Al2 As1 In1 P2 (P3m1, trigonal) by PET-OMat-S (machine-learned potential) => elastic constant C44 33.63 GPa, isotropic Poisson ratio (VRH) 0.268, empirical Vickers hardness estimate 5.683 GPa, polycrystalline longitudinal sound velocity 5.745 km s⁻¹, aggregate shear-wave velocity VS 3.234 km s⁻¹, Debye temperature derived from elastic moduli 373.9 K
Ge2 Pt1 W1 (Fm-3m, cubic) by GGA-PBEsol => elastic constant C44 60.47 GPa, ħω_p (directional average) 5.057 eV, ⟨ρλ⟩ (orientational average) 15.16 10⁻¹⁶ Ω m², isotropic Poisson ratio (VRH) 0.331, polycrystalline longitudinal sound velocity 4.585 km s⁻¹, aggregate shear-wave velocity VS 2.305 km s⁻¹